Q: What does r²SCAN give for a Ga atom (bonded to 4 O; 3.59 Å from the defect) at an O vacancy (charge 0; the missing O was bonded to 2 In and 1 Ga; nearest metals In at 1.8 Å, Ga at 1.8 Å, In at 2.5 Å, Ga at 3.6 Å and Ga at 3.6 Å) in amorphous In-Ga oxide (In:Ga = 1:2) (remark: not checked against measurements; a learned potential made the glass; with the core hole its sign may differ)?
A: The initial-state Ga 1s core-level binding energy shift relative to the Ga average in the defect-free film is 0.15 eV and the initial-state chemical shift of the Ga 1s XPS binding energy from the same atom's defect-free value is 0.21 eV.

Q: What does r²SCAN give for a Ga atom (bonded to 4 O; 3.24 Å from the defect) at interstitial H (charge -1; as H on metal; nearest metals Zn at 1.6 Å, Zn at 1.7 Å, Zn at 2.8 Å, Ga at 3.0 Å and Zn at 3.1 Å) in amorphous gallium zinc oxide with an atomic Ga:Zn ratio of 2:1 (remark: not checked against measurements; a learned potential made the glass; usually not the lowest form at this charge; without the cell's charged background, about 0.2 eV higher per unit of positive charge; with the core hole its sign may differ)?
A: The initial-state Ga 1s core-level binding energy shift relative to the Ga average in the defect-free film is 0.24 eV and the initial-state chemical shift of the Ga 1s XPS binding energy from the same atom's defect-free value is -0.09 eV.

Task: estimate the r²SCAN result for a Ga atom (bonded to 4 O; 3.05 Å from the defect) at an O vacancy (charge 0; the missing O was bonded to 4 Ga; nearest metals Ga at 1.9 Å, Ga at 1.9 Å, Ga at 2.4 Å, Ga at 2.8 Å and Ga at 3.1 Å) in amorphous In-Ga oxide (In:Ga = 1:5) (remark: not checked against measurements; a learned potential made the glass; includes a lasting rearrangement of the glass; with the core hole its sign may differ).
Answer: initial-state Ga 1s core-level binding energy shift relative to the Ga average in the defect-free film -0.26 eV and initial-state chemical shift of the Ga 1s XPS binding energy from the same atom's defect-free value -0.06 eV

Q: What does r²SCAN give for a Ga atom (with a share of the trapped electrons; neighbours O at 1.84, 1.91 and 1.97 Å; nearest metal Ga at 2.48 Å; 2.69 Å from the defect) at interstitial H (charge -1; as a hydroxyl; nearest metals Ga at 2.4 Å, Ga at 2.5 Å, Ga at 2.5 Å, Ga at 2.7 Å and Ga at 2.9 Å) in amorphous gallium zinc oxide with an atomic Ga:Zn ratio of 5:1 (remark: not checked against measurements; a learned potential made the glass; metals trap two of the electrons; includes a lasting rearrangement of the glass; without the cell's charged background, about 0.2 eV higher per unit of positive charge; with the core hole its sign may differ)?
A: The initial-state Ga 1s core-level binding energy shift relative to the Ga average in the defect-free film is 0.10 eV and the initial-state chemical shift of the Ga 1s XPS binding energy from the same atom's defect-free value is 0.34 eV.